Simulation summary

With HSE06 hybrid DFT, we obtain for oxygen vacancy (V_O) in amorphous indium gallium zinc oxide with In:Ga:Zn = 3:2:1 (174-atom model no. 4, E_F = E_CBM, chemical potential from ½O2) (remark: a learned potential made the glass; not checked against measurements; corrected for the glass's own relaxation; a lower path may be missing) a sum of the lowest formation energy and the long-range migration barrier, charge +2 of 3.21 eV.
Calculations on interstitial H in amorphous In-Ga-Zn-O with an In:Ga:Zn atomic ratio of 1:2:1 (171-atom model no. 4, E_F = E_CBM, chemical potential from ½H2) with HSE06 hybrid DFT (remark: a learned potential made the glass; the activation energy is too high, to judge by measurements) yield a sum of the lowest formation energy and the long-range migration barrier, charge +1 of 0.38 eV.
With DD-PBE0, we obtain for interstitial H in amorphous In-Ga-Zn-O with an In:Ga:Zn atomic ratio of 1:1:2 (162-atom model no. 1, E_F = E_CBM, chemical potential from ½H2) (remark: a learned potential made the glass; the activation energy is too high, to judge by measurements) a sum of the lowest formation energy and the long-range migration barrier, charge +1 of 0.73 eV.
With HISS, we obtain for H interstitial in amorphous In-Zn-O (In:Zn = 1:3) (153-atom model no. 1, E_F = E_CBM, chemical potential from ½H2) (remark: a learned potential made the glass; the activation energy is too high, to judge by measurements) a sum of the lowest formation energy and the long-range migration barrier, charge +1 of 0.39 eV.
Calculations on H interstitial in amorphous In-Ga-O (In:Ga = 1:5) (180-atom model no. 3, E_F = E_CBM, chemical potential from ½H2) with DD-PBE0 (remark: a learned potential made the glass; the activation energy is too high, to judge by measurements; the highest saddle's energy is only estimated) yield a sum of the lowest formation energy and the long-range migration barrier, charge +1 of 1.22 eV.
Calculations on O vacancy in amorphous In–Zn–O with a cation ratio In:Zn of 2:1 (168-atom model no. 7, E_F = E_CBM, chemical potential from ½O2) with DD-PBE0 (remark: a learned potential made the glass; not checked against measurements; corrected for the glass's own relaxation) yield a sum of the lowest formation energy and the long-range migration barrier, charge +2 of 3.15 eV.
With HSE06 (relaxed in HSE06), we obtain for H at an interstitial site in low-density amorphous InGaZnO4, ρ = 5.53 g cm⁻³ (168-atom model no. 1, E_F = E_CBM, chemical potential from ½H2) (remark: a learned potential made the glass; the activation energy is too high, to judge by measurements; the highest saddle's energy is only estimated) a sum of the lowest formation energy and the long-range migration barrier, charge +1 of 0.42 eV.
Calculations on oxygen vacancy (V_O) in amorphous indium gallium zinc oxide with In:Ga:Zn = 2:1:2 (161-atom model no. 7, E_F = E_CBM, chemical potential from ½O2) with HSE06 hybrid DFT (remark: a learned potential made the glass; not checked against measurements; the highest saddle's energy is only estimated) yield a sum of the lowest formation energy and the long-range migration barrier, charge +2 of 3.08 eV.
With HSE06 (relaxed in HSE06), we obtain for an O vacancy in amorphous In-Zn oxide (In:Zn = 1:2) (156-atom sample no. 6, Fermi level at the conduction band minimum, against ½O2) (remark: a learned potential made the glass; not checked against measurements; the highest saddle's energy is only estimated) a sum of the lowest formation energy and the long-range migration barrier, charge +2 of 3.47 eV.
With HISS, we obtain for H interstitial in amorphous In-Zn-O (In:Zn = 1:1) (mean across samples, E_F at CBM, reservoir ½H2) (remark: a learned potential made the glass; the activation energy is too high, to judge by measurements) a sum of the lowest formation energy and the long-range migration barrier, charge +1 of 0.23 eV.
With HSE06 (relaxed in HSE06), we obtain for O vacancy in amorphous Ga–Zn–O with a cation ratio Ga:Zn of 2:1 (168-atom model no. 2, E_F = E_CBM, chemical potential from ½O2) (remark: a learned potential made the glass; not checked against measurements) a sum of the lowest formation energy and the long-range migration barrier, charge +2 of 5.12 eV.
Calculations on interstitial H in amorphous In-Zn oxide (In:Zn = 1:5) (150-atom sample no. 5, Fermi level at the conduction band minimum, against ½H2) with DD-PBE0 (remark: a learned potential made the glass; the activation energy is too high, to judge by measurements) yield a sum of the lowest formation energy and the long-range migration barrier, charge +1 of 0.55 eV.
Calculations on an O vacancy in amorphous In-Ga-Zn oxide (In:Ga:Zn = 2:1:1) (171-atom sample no. 5, Fermi level at the conduction band minimum, against ½O2) with HSE06 (relaxed in HSE06) (remark: a learned potential made the glass; not checked against measurements) yield a sum of the lowest formation energy and the long-range migration barrier, charge +2 of 3.39 eV.
With r2SCAN meta-GGA, we obtain for oxygen vacancy (V_O) in amorphous indium gallium zinc oxide with In:Ga:Zn = 5:1:3 (168-atom model no. 5, E_F = E_CBM, chemical potential from ½O2) (remark: a learned potential made the glass; not checked against measurements) a sum of the lowest formation energy and the long-range migration barrier, charge +2 of 2.79 eV.
With HISS, we obtain for interstitial H in amorphous In-Ga-Zn-O with an In:Ga:Zn atomic ratio of 3:1:2 (168-atom model no. 4, E_F = E_CBM, chemical potential from ½H2) (remark: a learned potential made the glass; the activation energy is too high, to judge by measurements) a sum of the lowest formation energy and the long-range migration barrier, charge +1 of 0.22 eV.
With r2SCAN meta-GGA, we obtain for interstitial H in amorphous In-Ga-Zn oxide (In:Ga:Zn = 1:3:2) (168-atom sample no. 2, Fermi level at the conduction band minimum, against ½H2) (remark: a learned potential made the glass; the activation energy is too high, to judge by measurements) a sum of the lowest formation energy and the long-range migration barrier, charge +1 of 0.42 eV.
With DD-PBE0, we obtain for an O vacancy in amorphous Ga-Zn oxide (Ga:Zn = 1:2) (156-atom sample no. 4, Fermi level at the conduction band minimum, against ½O2) (remark: a learned potential made the glass; not checked against measurements; the highest saddle's energy is only estimated) a sum of the lowest formation energy and the long-range migration barrier, charge +2 of 5.90 eV.
Calculations on an O vacancy in amorphous Ga-Zn oxide (Ga:Zn = 1:5) (150-atom sample no. 4, Fermi level at the conduction band minimum, against ½O2) with HISS (remark: a learned potential made the glass; not checked against measurements; the highest saddle's energy is only estimated) yield a sum of the lowest formation energy and the long-range migration barrier, charge +2 of 5.74 eV.
With HSE06 (relaxed in HSE06), we obtain for H interstitial in amorphous In-Ga-O (In:Ga = 2:1) (180-atom model no. 8, E_F = E_CBM, chemical potential from ½H2) (remark: a learned potential made the glass; the activation energy is too high, to judge by measurements) a sum of the lowest formation energy and the long-range migration barrier, charge +1 of 0.16 eV.
With DD-PBE0, we obtain for oxygen vacancy (V_O) in amorphous indium gallium zinc oxide with In:Ga:Zn = 5:1:6 (162-atom model no. 3, E_F = E_CBM, chemical potential from ½O2) (remark: a learned potential made the glass; not checked against measurements; the highest saddle's energy is only estimated; corrected for the glass's own relaxation) a sum of the lowest formation energy and the long-range migration barrier, charge +2 of 3.54 eV.
Calculations on O vacancy in amorphous Ga–Zn–O with a cation ratio Ga:Zn of 5:1 (174-atom model no. 2, E_F = E_CBM, chemical potential from ½O2) with HISS (remark: a learned potential made the glass; not checked against measurements) yield a sum of the lowest formation energy and the long-range migration barrier, charge +2 of 6.24 eV.
With r2SCAN meta-GGA, we obtain for H interstitial in amorphous Ga2O3 (180-atom model no. 4, E_F = E_CBM, chemical potential from ½H2) (remark: a learned potential made the glass; the activation energy is too high, to judge by measurements) a sum of the lowest formation energy and the long-range migration barrier, charge +1 of 1.00 eV.
Calculations on an O vacancy in amorphous In-Ga-Zn oxide (In:Ga:Zn = 1:3:6) (154-atom sample no. 4, Fermi level at the conduction band minimum, against ½O2) with HSE06 (relaxed in HSE06) (remark: a learned potential made the glass; not checked against measurements; corrected for the glass's own relaxation) yield a sum of the lowest formation energy and the long-range migration barrier, charge +2 of 3.99 eV.
Calculations on H interstitial in amorphous In-Ga-O (In:Ga = 1:1) (180-atom model no. 5, E_F = E_CBM, chemical potential from ½H2) with HSE06 hybrid DFT (remark: a learned potential made the glass; the activation energy is too high, to judge by measurements) yield a sum of the lowest formation energy and the long-range migration barrier, charge +1 of 0.33 eV.
Calculations on O vacancy in amorphous In–Ga–O with a cation ratio In:Ga of 3:1 (180-atom model no. 1, E_F = E_CBM, chemical potential from ½O2) with HSE06 hybrid DFT (remark: a learned potential made the glass; not checked against measurements) yield a sum of the lowest formation energy and the long-range migration barrier, charge +2 of 2.69 eV.
With DD-PBE0, we obtain for oxygen vacancy (V_O) in amorphous indium gallium zinc oxide with In:Ga:Zn = 3:1:1 (168-atom model no. 5, E_F = E_CBM, chemical potential from ½O2) (remark: a learned potential made the glass; not checked against measurements; corrected for the glass's own relaxation) a sum of the lowest formation energy and the long-range migration barrier, charge +2 of 3.68 eV.
With HSE06 hybrid DFT, we obtain for H interstitial in amorphous In2O3 (180-atom model no. 4, E_F = E_CBM, chemical potential from ½H2) (remark: a learned potential made the glass; the activation energy is too high, to judge by measurements) a sum of the lowest formation energy and the long-range migration barrier, charge +1 of -0.35 eV.
Calculations on interstitial H in amorphous In-W oxide (In:W = 14:1) (156-atom sample no. 1, Fermi level at the conduction band minimum, against ½H2) with HSE06 (relaxed in HSE06) (remark: a learned potential made the glass; the activation energy is too high, to judge by measurements) yield a sum of the lowest formation energy and the long-range migration barrier, charge +1 of -0.04 eV.
With HSE06 (relaxed in HSE06), we obtain for O vacancy in amorphous In–Zn–O with a cation ratio In:Zn of 5:1 (174-atom model no. 4, E_F = E_CBM, chemical potential from ½O2) (remark: a learned potential made the glass; not checked against measurements; corrected for the glass's own relaxation) a sum of the lowest formation energy and the long-range migration barrier, charge +2 of 2.32 eV.